{"compound": "Ba2SnGeO6", "space_group": "P21", "method": "HSE06", "computed energy gap [eV]": 4.41}
{"compound": "Ba1 Cd2 F6", "space_group": "Immm", "method": "r2SCAN+rVV10", "computed energy gap [eV]": 4.38}
{"compound": "Au1 V2", "space_group": "C2/m", "method": "MS0", "computed energy gap [eV]": 0.00}
{"compound": "O2 Zr1", "space_group": "P4_2/nmc", "system": "+1% (100) biaxial strain", "method": "DD-r2SCANH", "computed energy gap [eV]": 6.20, "lab value": "unstrained O2 Zr1 (tetragonal, P42/nmc): band gap = 5.8 eV"}
{"compound": "Ru2NiGa", "space_group": "P4/mmm", "method": "HSE06", "computed energy gap [eV]": 0.00}
{"compound": "Cu2 Hf1 S4 Zn1", "space_group": "I-42m", "system": "-0.8% (001) biaxial strain", "method": "HSE06", "computed energy gap [eV]": 2.42}
{"compound": "Ga2 S1 Te1", "space_group": "P-3m1", "method": "SOGGA11", "computed energy gap [eV]": 1.05}
{"compound": "GeSi3C3Sn", "space_group": "Cm", "system": "-0.5% biaxial strain in the (010) plane", "method": "HSE12s", "computed energy gap [eV]": 0.50}
{"compound": "Ge3 O2 Se4", "space_group": "P1", "system": "+2.4% (010) biaxial strain", "method": "evGW0@PBEsol", "computed energy gap [eV]": 2.42}
{"compound": "Cd1 Cs1 Cu1 S2", "space_group": "Cmme", "method": "mBJ", "computed energy gap [eV]": 2.53}
{"compound": "Al6 N5 P1", "space_group": "P31m", "system": "-1.2% (0001) biaxial strain", "method": "r2SCAN", "computed energy gap [eV]": 3.94}
{"compound": "rhombohedral Al4C3", "space_group": "R-3m", "system": "-0.75% biaxial strain in the (11-20) plane", "method": "DD-r2SCANH", "computed energy gap [eV]": 2.31, "lab value": "unstrained Al4C3 (R-3m): band gap = 3.0 eV (approximate value)"}
{"compound": "Cd1 Hg1 Se1 Te1", "space_group": "R3m", "system": "under biaxial strain of +3% in the (0001) plane, other dimensions fixed", "method": "HSE12", "computed energy gap [eV]": 0.41}
{"compound": "Ba1 Ca1 O2", "space_group": "P4/mmm", "method": "evGW0@r2SCAN", "computed energy gap [eV]": 4.25}
{"compound": "S4 Sc1 Zn3", "space_group": "Cmmm", "method": "HSE06", "computed energy gap [eV]": 0.00}
{"compound": "RbCdSbBr3Cl3", "space_group": "P1", "system": "-0.8% uniaxial strain along [100]", "method": "PBEsol", "computed energy gap [eV]": 3.11}
{"compound": "hexagonal La2O3", "space_group": "P-3m1", "method": "HSE06", "computed energy gap [eV]": 5.28, "lab value": "band gap = 6.0 eV (indirect, approximate)"}
{"compound": "Cu2 Sc1 Zr1", "space_group": "P4mm", "method": "HSE06", "computed energy gap [eV]": 0.00}
{"compound": "Cu5Ag", "space_group": "F-43m", "method": "HSE06", "computed energy gap [eV]": 0.00}
{"compound": "Mo5 Ti1", "space_group": "P4/mmm", "method": "PBEsol", "computed energy gap [eV]": 0.00}
{"compound": "Nb3 Ti1", "space_group": "Immm", "method": "r2SCAN", "computed energy gap [eV]": 0.00}
{"compound": "YSc2", "space_group": "R-3m", "method": "HSE06", "computed energy gap [eV]": 0.00}
{"compound": "WRuSiGe3", "space_group": "Amm2", "method": "MS-B86bl", "computed energy gap [eV]": 0.00}
{"compound": "Pd2InF8", "space_group": "C2/m", "system": "-0.5% uniaxial strain along [010]", "method": "PBEsol", "computed energy gap [eV]": 0.00}